{"compound": "gas-phase reaction SnH3(NH2) → SnH2(NH2) + H", "method": "PBE0-D3(BJ)", "bond dissociation enthalpy, ΔH_298 [kJ/mol]": 290.9, "ΔS of reaction at T = 298 K and p = 1 bar [J/(mol K)]": 112}
{"compound": "amorphous SiO2 with an OH coverage of 4.1 nm⁻²", "system": "etch step (*O)3SiF + HF(g) + H2O(g) → (*O)2SiF2 + *OH + H2O(g) (HF breaking the Si-O back bond, with H2O as the proton's relay), at a site where one Si atom starts bonded to F at 1.58, O at 1.60, O at 1.61, O at 1.63 Å, 1.45 nm² cell", "method": "ωB97M-V//r2SCAN+rVV10 with a CCSD(T) cluster correction", "remark": "r2SCAN+rVV10 missed its lab check on barriers; one patch of a glass that a learned potential made; one site of one small amorphous model; the reference surface relaxed to a lower form; the surface is metastable, as it has a lower form", "intrinsic activation energy (relative to the adsorbed reactant) [eV]": 1.03, "TS energy relative to separated reactants [eV]": -0.13, "reverse reaction barrier with the products still adsorbed [eV]": 1.84}
{"compound": "bare, distorted (100) surface of cubic TaN", "system": "C atom (bonded to 2 H, C and S) of intact adsorbed EtSH, coverage 0.65 per nm²", "method": "RPBE ΔSCF on r2SCAN+rVV10 geometries", "remark": "not checked against measurements; the thin slab distorts; the surface is metastable, as it has a lower form; the slab is probably too thin, so it may be 0.4 eV off", "core-level C 1s binding-energy shift (relative to C bonded to 2 H, C and S in gaseous EtSH, after adding the adsorbate-free surface's work function) [eV]": -2.10}
{"compound": "Σ27 (552)[1-10] symmetric tilt grain boundary in fcc Cu", "method": "r²SCAN", "min. Cu-Cu interatomic distance, d_min [Å]": 2.35}
{"compound": "gas-phase reaction [SnEt2]2 → 2 SnEt2", "method": "CCSD(T)//PBE0-D3(BJ)", "enthalpy change of dissociation at 298 K [kJ/mol]": 128.1}
{"compound": "Hf0.5Zr0.5O2 in the polar orthorhombic Pca2_1 structure with La replacing 6.25% and Y replacing 6.25% of the cations, charge-balanced by vacancies on 3.12% of the O sites", "system": "stress-free, one quasi-random Hf14Zr14La2Y2O62 cell", "method": "r2SCAN+rVV10", "mean net Bader charge of La [e]": 2.15, "mean net Bader charge of Hf [e]": 2.72, "mean net Bader charge of Zr [e]": 2.68, "mean net Bader charge of Y [e]": 2.24, "mean net Bader charge of O [e]": -1.36}
{"compound": "dissociation of adsorbed MoO2I2 into adsorbed MoO2I and I on O-precovered Mo(110) (10.7 O atoms per nm²)", "system": "1.12 nm² cell", "method": "harmonic transition-state theory on rev-vdW-DF2", "remark": "this method missed its lab check on clean surfaces' barriers; the layer rearranges into a higher form than its reference, and a lower one may exist; the layer has a lower arrangement that the search missed; the barrier may be far too high, as the path may not begin at the reactant's lowest pose; no saddle was found on the path", "log10 of the reverse rate constant in s⁻¹ at 300 °C, per site at unit coverages": 3.8}
{"compound": "H/Si(110)", "system": "reaction Si3H8(g) + H* → Si2H5* + SiH4(g) (exchange with a surface group; the molecule's Si atom gives one of its own H atoms to the leaving group, and takes the surface's) at a surface Si atom, 1.25 nm² cell", "method": "transition-state theory on HSE06-D3(BJ)//r2SCAN+rVV10", "remark": "not checked against measurements", "lg(k/s⁻¹), adsorbed state → TS, at 800 °C": 4.3, "lg(k/s⁻¹), adsorbed state → TS, at 1000 °C": 5.6}
{"compound": "gaseous SiCl2(OMe)⁻", "system": "singlet, anion of: dichloro(methoxo)silicon", "method": "ωB97X-D3(BJ)", "q_Hirshfeld(Si) [e]": 0.00, "Hirshfeld charge per Cl atom [e]": -0.34, "net Hirshfeld charge on the methoxide ligand [e]": -0.32}
{"compound": "clean TiN (100) facet", "system": "reaction ZnEt2 → ZnEt* + Et* (ZnEt2 = diethylzinc), 1.16 nm² cell", "method": "r2SCAN+rVV10", "remark": "not checked against measurements", "E(adsorbed products) − E(separated reactants) [eV]": -0.53}
{"compound": "gas-phase dissociation SiMeCl3⁻ → SiMeCl2 + Cl⁻", "method": "ωB97M-V//ωB97X-D3(BJ)", "remark": "not checked against measurements", "E_diss at 0 K [eV]": 1.52}
{"compound": "aqueous half-reaction [Ru(NO3)(H2O)5]²⁺ + e⁻ ⇌ [Ru(NO3)(H2O)5]⁺", "system": "ligand, in any protonation state: nitrate", "method": "r2SCAN-D4/SMD//B3LYP-D4 with 12 explicit outer waters", "remark": "the method's mean absolute error on like measurements is 0.30 V", "E°_red (vs. SHE) [V]": -0.04}